| Crystal | Symmetry | Theory | Remark | Result |
|---|---|---|---|---|
| Cd₃SeTe₃Zn | Cm, monoclinic | r2SCAN | without LO-TO splitting | highest optical phonon frequency at Γ 183 cm-1 |
| CuVZr | Imma, orthorhombic | optB88-vdW | - | computed band gap 0.00 eV |